{"formula": "a-In–Ga–Zn–O with cation ratio In:Ga:Zn = 2:1:2", "case": "Ga atom (bonded to 5 O; 2.77 Å from the defect) at interstitial H (charge -1; as a hydroxyl; nearest metals Zn at 2.4 Å, Ga at 2.5 Å, Ga at 2.6 Å, In at 2.8 Å and Ga at 2.8 Å)", "xc": "HSE06 on r2SCAN geometries", "remark": "such values missed their lab check; a learned potential made the glass; the structure isn't a minimum in HSE06; it may ionize in a larger cell; metals trap two of the electrons, and in HSE06 such forms are almost never as stable as charge +1; includes a lasting rearrangement of the glass", "quadrupole interaction constant C_Q of the ⁷¹Ga nucleus [MHz]": 8.0}